When the 180° domain wall on (010) in polar orthorhombic (Pca21) ZrO2 (with the tetragonal pattern reversed and the polar layers in register, which is locally Pbca, at -1% biaxial strain across the polar axis) is calculated with HSE06 on r2SCAN+rVV10 geometries (remark: not checked against measurements), the domain wall energy per unit area is -25 mJ/m².

We ran HSE06 on r2SCAN+rVV10 geometries on the 180° domain wall on (10-10) in wurtzite Al0.500Zn0.250Hf0.250N (the zigzag inversion boundary IDB*, one random arrangement of 216 sites) (remark: not checked against measurements) and found that its domain wall energy per unit area is 160 mJ/m² and its mean barrier for sideways motion of the flat domain wall by one step is 265 mJ/m².